First-principles data

Mg1 O1 [No. 225], tensile loading in the [110] direction, uniaxial stress state; DFT (r2SCAN) (remark: not checked against measurements; in r2SCAN an instability sets in before the peak); engineering strain corresponding to the ideal tensile strength: 27.5 %
N4 Si3 [No. 176], β-Si3N4-type phase, tensile loading in the [0001] direction, all other stresses zero; DFT-PBEsol (remark: not checked against measurements); engineering strain corresponding to the ideal tensile strength: 22.5 %
InP [F-43m], in tension along [111], other stresses relaxed; DFT-PBEsol (remark: not checked against measurements); engineering strain corresponding to the ideal tensile strength: 17.5 %
Au [Fm-3m], in tension along [110], other stresses relaxed; DFT-PBEsol (remark: not checked against measurements; so low a stress is rough, and there may be a later peak); engineering strain corresponding to the ideal tensile strength: 5.0 %